Within r2SCAN+rVV10, the reaction O-H* + MoO2Cl2 → O-MoO2Cl* + HCl at a full inhibitor layer of acetylacetone (enol) (bound by Hacac → C5H7O2* + H*; 0.7 per nm²) on amorphous SiO$_{2}$ with 4.1 OH per 100 Å² of surface (1.45 nm² of surface per supercell) (remark: one patch of a glass that a learned potential made; the slab has a lower form) is found to have a partial charge of the reacting H atom at the transition state from Bader analysis of 0.50 e, a partial charge of the reacting Mo atom at the transition state from Bader analysis of 2.62 e and a partial charge of the reacting Cl atom at the transition state from Bader analysis of -0.54 e.